First-principles data

| Formula | Space group | Case | Method | Remark | Result |
|---|---|---|---|---|---|
| Mo3Ru | Pm-3n | Cu substituting for Ru, 1 in 8 | r2SCAN meta-GGA | - | N(E) within ~0.4 eV of E$_F$ 0.992 states/eV per atom |
| Nb$_6$PdGa | Pm$\bar{3}$, cubic | gallium-site indium, substituted fraction x = 1/4 | r2SCAN meta-GGA | - | unit cell dimension a 5.186 Å; mean dopant-site bond length (CN = 12) 2.996 Å; relative change in volume per atom 1.086 % |
| tetragonal Ag2CuSnSe4 | I-4, no. 82 | Co at the Cu position, 1 out of 4 | DFT-LDA | - | N(E) within ~0.4 eV of E$_F$ 0.503 states/eV per atom; spin polarization P close to the Fermi level -3.91 %; total spin magnetic moment of the cell 2.751 μB; max. atomic spin moment m$_s$ 2.049 μB |
| HfAuAl | F$\bar{4}$3m, cubic | neutral aluminum on the gold site, supercell of 48 atoms | WC | doubtful: the moment doesn't fit the electron count, so bands are partly filled on this k-mesh | total spin magnetic moment of the cell 1.012 μB; max. atomic spin moment m$_s$ 0.084 μB |
| Mn3Co4Ga | I4/mmm | (100) surface, 4.0 Å film | HSEsol | - | theoretical band gap 0.0 eV |
| YScN$_2$ | Pmmm, orthorhombic | neutral nitrogen-site vacancy (next to 2 Sc and 4 Y), supercell of 24 atoms | HSE06 hybrid DFT | - | theoretical largest gap near E$_F$ 0.711 eV; theoretical energy separation between the highest filled and lowest empty states 0.000 eV |
| Ga5N2P2Sb | R3m | - | GGA-PBEsol | without LO-TO splitting | highest phonon wavenumber at q = 0 (without LO–TO splitting) 612 cm^-1 |
| SrPt$_3$P | C2/m, monoclinic | strontium-site lanthanum, substituted fraction x = 1/6 | r2SCAN+rVV10+SOC | doubtful: the cells may differ in a second way, such as a distortion that only some of them made, so their differences needn't come from the stated change | N(E) within ~0.4 eV of E$_F$ 0.380 states/eV per atom |